PET-OMAD-S (machine-learned potential) predicts that RuPd3Al4 intermetallic (space group Im-3m) has a bulk modulus of 171 GPa.
r²SCAN predicts that LiPbF3 (space group R3m) has a mean electron mass of 0.43 m_e.
GGA-PBEsol gives Cd3ZnIn2 intermetallic (space group P4/mmm) a density of states within about 0.2 eV of the Fermi level of 0.371 states/eV per atom, a Drude plasma energy (mean over directions) of 9.240 eV, a Drude plasma energy (in the basal plane) of 9.600 eV, a Drude plasma energy (along c) of 8.474 eV, a resistivity times mean free path, ρλ (mean over directions) of 8.288 10⁻¹⁶ Ω m² and a resistivity times mean free path, ρλ (in the basal plane) of 7.822 10⁻¹⁶ Ω m².
TPSSh gives the sodium indium gallium iodide NaIn2GaI4 (space group P2/m) (under uniaxial strain of +1.5% in the [001] direction, other dimensions fixed) a calculated smallest direct gap of 1.989 eV.
AM05 predicts that A15 V3Al has a net moment of 0.20 μB/atom.
r²SCAN gives the calcium palladium silicide CaPd5Si (space group P4/mmm) an energy of formation of -0.64 eV/atom.
optB88-vdW predicts that Zr2Rh2AsP (space group P-4m2) has a volume of 18.6 Å³/atom.
HSE predicts that Cd4HgS4Te (space group Imm2) (biaxially strained by +2% in the (001) plane, cell otherwise fixed) has a calculated band gap of 1.05 eV.
MACE-MPA-0+D3(BJ) (machine-learned potential) predicts that rhombohedral Al4C3 (space group R-3m) (+1.8% shear strain between [0001] and [11-20]) has an energy relative to the unstrained cell of 1.069 meV/atom and a shear stress of 1.668 GPa.
vdW-DF3-opt1 predicts that molybdenum diarsenide (MoAs2) (space group C2/m) (+6.75% shear, axes [001] and [010]) has a density of states within about 0.2 eV of the Fermi level of 0.354 states/eV per atom, an energy relative to the unstrained cell of 17.42 meV/atom and a shear stress of 4.824 GPa.
WC predicts that In3PAsN (space group Imm2) (remark: doubtful: it includes the strain energy of another functional's geometry) has an energy of formation of 0.00 eV/atom.
GGA-PBEsol predicts that LaCuO3 (space group R-3c) (-1.5% biaxial strain in the (10-10) plane) (remark: without LO-TO splitting) has a top optical phonon of 612 cm-1.
MACE-MPA-0 (machine-learned potential) predicts that Li3Ta2BiO9 (space group P-3m1) has a volume of 13.3 Å³/atom.
MS1 gives the hafnium tantalum tungsten carbide Hf2Ta3WC6 (space group P-3m1) a volume of 11.3 Å³/atom.
r²SCAN gives Fr2Ag5AuS4 (space group C2/m) a hole mass (harmonic mean over directions) of 0.631 m_e, a shear modulus (Hill average) of 6.77 GPa, a Young's modulus (Hill average) of 17.17 GPa, a highest zone-centre vibration of the computed cell of 349.9 cm⁻¹, a Poisson's ratio (Hill average) of 0.268 and a longitudinal speed of sound in a polycrystal of 1.946 km/s.
mBEEF predicts that the lutetium aluminum silicide LuAl2Si2 (space group P-3m1) has a volume of 19.1 Å³/atom.